Calculated properties

Crystal  System  Functional  Remark  XPS chemical shift ΔEb of the In 3d level relative to its mean in the defect-free film [eV]
amorphous InGaZnO4  In atom (with a share of the trapped electrons; neighbours O at 2.11, 2.16 and 2.34 Å; nearest metal Ga at 2.62 Å; 1.58 Å from the defect) at an O vacancy (charge 0; the missing O was bonded to 1 In, 1 Ga and 1 Zn; nearest metals In at 1.6 Å, Ga at 1.6 Å, Zn at 2.7 Å, Zn at 3.1 Å and Ga at 3.4 Å)  HSE06 ΔSCF on r2SCAN geometries  not checked against measurements; a learned potential made the glass  -0.14